Calculated properties

PBEsol gives tetragonal Co3Al2 (P4/mmm) a lattice parameter along the a axis of 2.800 angstrom, a unit-cell edge length c of 14.18 angstrom, a ρ_calc of 6.891 g cm⁻³, a mean nearest-neighbour distance of 2.430 angstrom, a shortest center-to-vertex distance in the Al coordination polyhedron of 2.437 angstrom and a maximum first-shell bond length around aluminum of 2.448 angstrom.
Experimentally, unstrained Ta2O5 (phase not stated) has a density of 8.02 g/cm³. r²SCAN predicts that orthorhombic Ta2O5 (tantalum pentoxide) (Pbam) (-1% [100] uniaxial strain) has a lattice parameter along the a axis of 5.586 angstrom, a b of 12.12 angstrom, a unit-cell edge length c of 3.566 angstrom, a ρ_calc of 6.081 g cm⁻³, a mean nearest-neighbour distance of 1.863 angstrom and a shortest center-to-vertex distance in the O coordination polyhedron of 1.818 angstrom.
PBEsol predicts that tetragonal Ag2FeCuAs2O8 (P-4) has a lattice parameter along the a axis of 5.659 angstrom, a ρ_calc of 5.296 g cm⁻³ and a mean nearest-neighbour distance of 1.839 angstrom.
HSE06 gives monoclinic Sr5N2Se2 (C2/m) a lattice parameter along the a axis of 14.22 angstrom, a b of 5.034 angstrom, a unit-cell edge length c of 8.125 angstrom, a ρ_calc of 4.348 g cm⁻³, a mean nearest-neighbour distance of 2.677 angstrom and a lattice parameter β (conventional cell) of 125.0 degrees.